Simulation summary

[hybrid DFT (HSE06)] ordered Ba1.5Ca0.5Mg (P4/mmm, tetragonal), (101) facet, 8.2 Å film: work function = 2.55 eV
[DFT (r2SCAN)] intermetallic Ta2MoCo9 (P-3m1, trigonal), (0001) facet, 6.2 Å film: work function = 5.04 eV